Computed values

cleavage of the Al–N bond by aqueous OH⁻ in the Al(NH2)2(NH3)-NHAl(NH2)2(NH3) cluster model of AlN, 1 M etchant, +3 explicit H2O, hydrolytic cleavage by ωB97M-V/C-PCM//B3LYP-D4 (remark: this method missed its lab check; the change with temperature is unreliable; a structure keeps a stray imaginary mode; the metal has fewer neighbors than in many solids, so may react far more easily than its film; the metal may hold too few waters; ωB97M-V's barriers on metals are below measured ones; forms with a further bridge, which can be much lower, were left out) → common logarithm of the transition-state theory (TST) rate per bond per second in 1 molar etchant at 80 °C 7.5
aqueous cleavage of the Si-O bond of SiF-O at a corner of the cube Si8O12, whose other corners bear H (a cluster model of SiO2) by water (helped by H3PO4), 3 extra explicit H2O, [etchant] = 1 M, associative pathway by LC-ωPBE-D3(BJ)/SMD//B3LYP-D4 (remark: this method missed its lab check; the change with temperature is unreliable) → common logarithm of the transition-state theory (TST) rate per bond per second in 1 molar etchant at 80 °C 1.0, common logarithm of the transition-state theory (TST) rate per bond per second in 1 molar etchant at 160 °C 1.0